DFT results

r²SCAN+rVV10 predicts that a C atom (in C2H3O; bonded to O and C, and to N of the surface) of reacted acetic acid (split into C2H3O (on N and Si) and OH (on Si)) on bare β-Si3N4(0001) (coverage 0.67 per nm²) (remark: the surface is metastable, as it has a lower form; other products may be lower) has a d(C–O) of 1.29 Å, a bond length d(C-C) of 1.48 Å, a bond length between adsorbate C and surface N of 1.33 Å and a height h above the top non-H atom of the adsorbate-free slab of 0.9 Å.